DFT results

r²SCAN+SOC predicts that ScTaP2 in I41/amd has a volume of 17.0 Å³/atom.
LDA predicts that NbP2 in C2/m has a formation energy of -0.81 eV/atom.